Computed values

## BiCrBO5 [C2/c]
r²SCAN+U results
ħω_p: 1.53 eV
Fermi-surface rms average of v$_F$: 2.34 ×10⁵ m/s
figure of merit ρ$_{0λ}$: 53.5 ×10⁻¹⁶ Ω m²
lowest Drude plasma frequency: 0.54 eV
max. plasma freq.: 2.26 eV
ρλ along the most favorable axis: 27.3 ×10⁻¹⁶ Ω m²